DFT results

orthorhombic Sr2PbO4(0 1 0) surface in Pbam, outermost layer Sr, subsurface O and, on the other side, outermost layer O, subsurface Pb
functional: r2SCAN
mean specific surface energy: 1.17 J m-2
height of occupied surface states above the valence-band maximum (VBM): 0.72 eV
empty surface state depth below EC: 0.78 eV
half the trace of the mean surface stress tensor (tensile positive): 0.4 N/m

rhombohedral ZnInGaO4 in R3m, Sb_Zn center
functional: r2SCAN with HSE06 band edges
remark: further charges may be stable
ZPL energy for hole capture by the +1 charge state: 2.20 eV
Franck-Condon shift dFC for capture of a hole by a center of charge +1: 0.78 eV
mean phonon energy Eph for capture of a hole by the +1 charge state: 58 meV
lower-bound estimate of the Huang–Rhys parameter S for hole trapping in charge state +1: 13.4
ΔEb (classical, nonradiative hole capture, q = +1): 0.65 eV
emission peak energy for radiative hole capture in charge state +1: 1.42 eV

monoclinic HfO2 in P2_1/c, N_O–Sn_Hf
functional: PBE0
remark: the host may rearrange around N_O–Sn_Hf(+5)
(4+/5+) level relative to the valence band maximum: 0.78 eV

Zn2VN3 in Cmc21, Ni on Zn's site
functional: r2SCAN with HSE06 band edges
remark: further charges may be stable
photoluminescence linewidth at 300 K for recombination of a conduction-band electron with the defect in charge state +1: 0.37 eV

HfZrO4 in Pc, Ga on Hf's site next to Ga on Hf's site, an ordered alloy
functional: PBE0
remark: the host may rearrange around Ga_Hf–Ga_Hf(0)
(2−/0) level relative to the valence band maximum: 2.06 eV

monoclinic Cu2HgSiTe3S in Cm, Te_S center, in the growth environment that most promotes this defect
functional: r2SCAN+rVV10 with HSE06 band edges
remark: Its formation energy is below zero at every Fermi level, so either the crystal takes up this defect in bulk, or a competing phase that would limit it isn't listed
E_f(q = 0, EF = E_VBM): -0.17 eV

cubic InP in F-43m, C_P–V_In
functional: HSE06
remark: C_P–v_In can rearrange into a lower defect; shallow levels aren't counted
lowest stable net charge: -3 e

orthorhombic YPdGe in Imm2, V_Ge^{0} center, 4d site (0, 0.09, 0.7), under Ge-rich conditions
functional: r2SCAN
E_f (unrelaxed): 2.69 eV
change in net magnetisation: 0.0 Bohr magnetons